{"formula": "(101) face of α-cristobalite (SiO2) bearing 4.9 single silanols (≡Si–OH) per square nanometre", "case": "reaction O-Zr(MeCp)2(OMe)* + H2O → O-Zr(MeCp)2(OH)* + MeOH (co-reactant's ligand exchange; following O-H* + Zr(MeCp)2Me(OMe) → O-Zr(MeCp)2(OMe)* + CH4; the grafted Zr is bonded to one O of the surface), 1.63 nm² cell", "xc": "HSE06-D3(BJ)//r2SCAN+rVV10", "theoretical gap of the thin slab with its surface states (before the step) [eV]": 4.61, "highest occupied level of the slab (before the step, relative to vacuum) [eV]": -5.89, "lowest unoccupied level of the slab (before the step, relative to vacuum) [eV]": -1.28, "theoretical gap of the thin slab with its surface states (at the transition state) [eV]": 5.08, "theoretical gap of the thin slab with its surface states (after the step, with any gaseous product gone) [eV]": 5.08, "highest occupied level of the slab (after the step, with any gaseous product gone, relative to vacuum) [eV]": -6.05}
{"formula": "β-Si3N4(0001) (NH2: 6.0 nm⁻², NH: 6.0 nm⁻²)", "case": "etch step (*N)SiF3 + COF2(g) → *N(COF) + SiF4(g) (COF2 breaking the last Si-N back bond; once the site has reacted with 2 HF; the site also has a dative bond), 1.50 nm² cell", "xc": "HSE06-D3(BJ)//r2SCAN+rVV10", "remark": "other bonds change too; the reference surface relaxed to a lower form", "theoretical gap of the thin slab with its surface states (after the step, with any gaseous product gone) [eV]": 4.45, "highest occupied level of the slab (after the step, with any gaseous product gone, relative to vacuum) [eV]": -5.27, "lowest unoccupied level of the slab (after the step, with any gaseous product gone, relative to vacuum) [eV]": -0.82}
{"formula": "Si(100)-(2×1), with one H on each dimer atom", "case": "reaction Si-H* + SiH(NMe2)3 → Si-NMe2* + SiH2(NMe2)2 (ligand's swap with surface hydrogen), 1.18 nm² cell", "xc": "HSE06-D3(BJ)//r2SCAN+rVV10", "remark": "its k-points omit Γ, so the gap may be too wide", "theoretical gap of the thin slab with its surface states (before the step) [eV]": 2.12, "highest occupied level of the slab (before the step, relative to vacuum) [eV]": -5.50, "lowest unoccupied level of the slab (before the step, relative to vacuum) [eV]": -3.38, "theoretical gap of the thin slab with its surface states (after the step, with any gaseous product gone) [eV]": 2.05, "highest occupied level of the slab (after the step, with any gaseous product gone, relative to vacuum) [eV]": -5.17, "lowest unoccupied level of the slab (after the step, with any gaseous product gone, relative to vacuum) [eV]": -3.12}